First-principles data

Within PBEsol, Cu2BeMgF8 in #2 (remark: doubtful: the cell and its end members may not have kept one structure) is found to have an energy of mixing ΔE_mix (reference states: MgCuF4 and BeCuF4, both in space group P21/c) of 7.853 meV/atom.